{"formula": "Zn3Rb2S4(010)", "sg": "No. 72", "xc": "DFT (r2SCAN)", "surface energy [J/m^2]": 0.4}
{"formula": "Pb3SiO8(10-10)", "sg": "No. 154", "xc": "DFT (r2SCAN)", "remark": "perhaps lowered by a distortion", "surface energy [J/m^2]": 0.4}
{"formula": "MgZnSi2P4", "sg": "I-4", "case": "(102) surface", "xc": "r2SCAN+rVV10", "surface energy [J/m^2]": 1.1}
{"formula": "BeMgSe2(103)", "sg": "No. 122", "xc": "DFT (r2SCAN)", "surface energy [J/m^2]": 0.7}